Simulation summary

Calculations on the point defect Sb_W in WO(P₂O₇) (C2/m, no. 12) with r2SCAN+rVV10 with HSE06 band edges yield a transition level above valence band (0/-1) of 2.40 eV and a transition level below conduction band (0/-1) of 1.19 eV.